With r²SCAN, we obtain for a sheet of monoclinic BiSbSeTe2 (P2/m, No. 10) (1 layer) an electron effective mass of 0.11 m_0.